First-principles data

rhombohedral BaAg₂Ga in R3̄m was studied in r²SCAN, where its electric field gradient (EFG) V_zz at gallium nuclei equals 4.77 ×10²¹ V/m², its EFG asymmetry parameter η at the Ga site equals 0.00, its abs(C_Q) for Ga equals 19.7 MHz and its Ga NQR frequency ν_NQR (highest line) equals 9.87 MHz. Within r²SCAN, tetragonal Ti₅VRh₄ in P4/mmm is found to have an electric field gradient (EFG) V_zz at vanadium nuclei of 4.95 ×10²¹ V/m², an EFG asymmetry parameter η at the V site of 0.03, an abs(C_Q) for V of 6.23 MHz and a V NQR frequency ν_NQR (highest line) of 1.33 MHz. Within r2SCAN+rVV10, monoclinic C₁₀H₁₄N₂O₆S₂ in P2₁/c is found to have an electric field gradient (EFG) V_zz at nitrogen nuclei of -0.26 ×10²¹ V/m², an EFG asymmetry parameter η at the N site of 0.81, an abs(C_Q) for N of 0.126 MHz, a N NQR frequency ν_NQR (highest line) of 0.120 MHz, an electric field gradient (EFG) V_zz at sulfur nuclei of -1.06 ×10²¹ V/m² and an EFG asymmetry parameter η at the S site of 0.71. Within r2SCAN+U, cubic Sr₄MnTi₃O₁₂ in Im3̄m is found to have an electric field gradient (EFG) V_zz at strontium nuclei of -0.74 ×10²¹ V/m², an EFG asymmetry parameter η at the Sr site of 0.00, an abs(C_Q) for Sr of 5.47 MHz, a Sr NQR frequency ν_NQR (highest line) of 0.911 MHz, an electric field gradient (EFG) V_zz at manganese nuclei of 0.007 ×10²¹ V/m² and an EFG asymmetry parameter η at the Mn site of 0.08.